Within mBJ, K<sub>2</sub>TiTeO<sub>6</sub> (space group Fm-3m) is found to have an onset of the high-absorption region (α ≥ 10/μm) of 3.517 eV, a reflectivity at 589 nm of 14.18 %, a RI at 589 nm of 2.208, an extinction coefficient k at 589 nm of 0.000, a RI at 193 nm of 1.495 and an extinction coefficient k at 193 nm of 0.716.